Simulation summary

| crystal | method | static dielectric constant |
|---|---|---|
| ATO-structured SiGeO4 (number of CF2 bridges = 12) | PBE perturbation theory for the electronic part and Born charges, with r2SCAN-D4 force constants | 4.36 |
| CHA-type SiO2 with 10 CF2 bridges | PBE perturbation theory for the electronic part and Born charges, with r2SCAN-D4 force constants | 3.28 |